Computed values

Ca₂Fe₂O₅ (space group Pbam)
functional: r2SCAN+U shifted to the HSE06 gap
refractive index at 589 nm (along a): 2.14
refractive index at 589 nm (along b): 2.17
refractive index at 589 nm (along c): 2.24

La₂NiSiI₂ (space group P3m1)
functional: r2SCAN+rVV10 shifted to the HSE06 gap
refractive index at 589 nm (across c): 3.37
refractive index at 589 nm (along c): 3.59

LiScAs₂O₇ (space group C2)
functional: r2SCAN shifted to the HSE06 gap
refractive index at 589 nm (at 13° from a): 1.75
refractive index at 589 nm (at 27° from c): 1.78
refractive index at 589 nm (along b): 1.79

Zr₂TiO₆ (space group P4₂/mnm)
functional: r2SCAN shifted to the HSE06 gap
refractive index at 589 nm (across c): 2.20
refractive index at 589 nm (along c): 2.32

C₆H₈N₁₂Zn (space group P1̄)
functional: r2SCAN+rVV10 shifted to the HSE06 gap
refractive index at 589 nm (at 38° from a): 1.65
refractive index at 589 nm (at 42° from c): 1.69
refractive index at 589 nm (at 31° from b): 2.01

C₁₅H₂₀N₂O₃ (space group Cc)
functional: r2SCAN+rVV10 shifted to the HSE06 gap
refractive index at 589 nm (along b): 1.53
refractive index at 589 nm (at 10° from a): 1.81
refractive index at 589 nm (nearly perpendicular to the ab plane): 1.98

Ba₃YGa₂O₈ (space group C2/m)
functional: r2SCAN shifted to the HSE06 gap
refractive index at 589 nm (along b): 1.84
refractive index at 589 nm (along c): 1.93
refractive index at 589 nm (perpendicular to the bc plane): 2.14

PbInBr₃ (space group P2₁/m)
functional: r2SCAN shifted to the HSE06 gap+SOC
refractive index at 589 nm (at 33° from c): 2.50
refractive index at 589 nm (at 39° from a): 2.61
refractive index at 589 nm (along b): 2.64

BaBe₂SnCl₈ (space group R3̄)
functional: r2SCAN+rVV10 shifted to the HSE06 gap
refractive index at 589 nm (across c): 1.94
refractive index at 589 nm (along c): 1.95

KVHBP2O9 (space group P-1)
functional: r2SCAN+U shifted to the HSE06 gap
refractive index at 589 nm (at 21° from c): 1.62
refractive index at 589 nm (at 23° from b): 1.65
refractive index at 589 nm (at 9° from a): 1.69

K₃ZnCl₅ (space group I4/mcm)
functional: r2SCAN+rVV10 shifted to the HSE06 gap
refractive index at 589 nm (across c): 1.65
refractive index at 589 nm (along c): 1.66

Ru₂O₂F₃ (space group C2/c)
functional: r2SCAN shifted to the HSE06 gap
refractive index at 589 nm (at 34° from c): 2.78
refractive index at 589 nm (along b): 2.77
refractive index at 589 nm (at 50° from a): 3.08

KLaS₂ (space group R3̄m)
functional: r2SCAN+rVV10 shifted to the HSE06 gap
refractive index at 589 nm (across c): 2.28
refractive index at 589 nm (along c): 2.14

AgGaO(SeO4) (space group C2/c)
functional: r2SCAN shifted to the HSE06 gap
refractive index at 589 nm (at 15° from a): 1.95
refractive index at 589 nm (along b): 1.96
refractive index at 589 nm (at 38° from c): 1.98

SrAl₂Cl₈ (space group I4₁/acd)
functional: r2SCAN+rVV10 shifted to the HSE06 gap
refractive index at 589 nm (across c): 1.63
refractive index at 589 nm (along c): 1.64

BaVN2 (space group Cmce)
functional: r2SCAN shifted to the HSE06 gap
refractive index at 589 nm (along a): 1.91
refractive index at 589 nm (along b): 2.90
refractive index at 589 nm (along c): 4.07

YBr2Cl (space group C2/m)
functional: r2SCAN+rVV10 shifted to the HSE06 gap
refractive index at 589 nm (at 40° from c): 1.82
refractive index at 589 nm (along b): 1.85
refractive index at 589 nm (at 20° from a): 1.88

BiF3 (space group Pnma)
functional: r2SCAN shifted to the HSE06 gap
refractive index at 589 nm (along a): 1.89
refractive index at 589 nm (along b): 1.87
refractive index at 589 nm (along c): 1.83
experiment: BiF3 (cubic, Fm-3m): refractive index 1.74 (at 589 nm); BiF3 (phase not stated): refractive index 1.74 (at 589 nm)

C₈H₁₇N₃O₄S₂ (space group P2₁)
functional: r2SCAN+rVV10 shifted to the HSE06 gap
refractive index at 589 nm (along b): 1.61
refractive index at 589 nm (at 3° from a): 1.65
refractive index at 589 nm (nearly perpendicular to the ab plane): 1.67

K₂TlLaBr₆ (space group R3)
functional: r2SCAN shifted to the HSE06 gap+SOC
refractive index at 589 nm (across c): 1.80
refractive index at 589 nm (along c): 1.78

K₃PaCl₇ (space group Cm)
functional: r2SCAN+rVV10 shifted to the HSE06 gap
refractive index at 589 nm (at 8° from a): 1.62
refractive index at 589 nm (nearly perpendicular to the ab plane): 1.64
refractive index at 589 nm (along b): 1.65

MgCrP2O7 (space group P-1)
functional: r2SCAN+U shifted to the HSE06 gap
refractive index at 589 nm (at 36° from c): 1.64
refractive index at 589 nm (at 37° from b): 1.67
refractive index at 589 nm (at 36° from a): 1.68

SrLa₂RhO₆ (space group P2₁/c)
functional: r2SCAN shifted to the HSE06 gap
refractive index at 589 nm (at 19° from c): 2.35
refractive index at 589 nm (at 53° from a): 2.11
refractive index at 589 nm (along b): 2.66

NaNpN₂ (space group C2/m)
functional: r2SCAN shifted to the HSE06 gap
refractive index at 589 nm (at 32° from c): 2.07
refractive index at 589 nm (along b): 2.41
refractive index at 589 nm (at 19° from a): 2.84